First-principles data

PbFCl-type FNdSe, holes; hybrid DFT (HSE06); Seebeck coefficient at 900 K (doping 1e+18 per cm³): 674 μV/K; Seebeck coefficient at 900 K (doping 1e+19 per cm³): 476 μV/K; Seebeck coefficient at 900 K (doping 1e+20 per cm³): 280 μV/K; Seebeck coefficient at 900 K (doping 1e+21 per cm³): 108 μV/K
Ag2HgSnTeS3 (Cm); r2SCAN with spin–orbit coupling (remark: The undoped crystal's own electrons and holes change the coefficient by 10 μV/K or more up to 10¹⁹ per cm³ at 300 K, up to 10²⁰ at 600 K and up to 10²⁰ at 900 K, and the second set's often at heavier doping and lower temperature too. Those values, of which some even have their sign reversed, hang on the gap, and on giving electrons and holes the same relaxation time. r2SCAN usually makes a gap too narrow. HSE06 gives these bands a gap of 0.66 eV); undoped conductivity over relaxation time (300 K): 0.14 ×10¹⁸ per Ω m s; undoped conductivity over relaxation time (600 K): 1.1 ×10¹⁸ per Ω m s; undoped conductivity over relaxation time (900 K): 2.6 ×10¹⁸ per Ω m s
La4MnOS6 (P63mc); DFT (r2SCAN); vibrational free energy (50 K): 33 meV/atom; vibrational free energy (100 K): 29 meV/atom; vibrational free energy (200 K): 9 meV/atom; vibrational free energy (298 K): -20 meV/atom; vibrational free energy (600 K): -154 meV/atom; vibrational free energy (1000 K): -391 meV/atom
HfLa2O5 (Pnma); DFT (r2SCAN); rms displacement at 298 K (O, a): 0.108 Å; rms displacement at 298 K (O, b): 0.088 Å; rms displacement at 298 K (O, c): 0.097 Å